Simulation summary

* AgMn2InTe4 (I-42m), +0.75% biaxial strain in the (001) plane: hybrid DFT (HSE06) strain normal to the (001) plane -1.039 %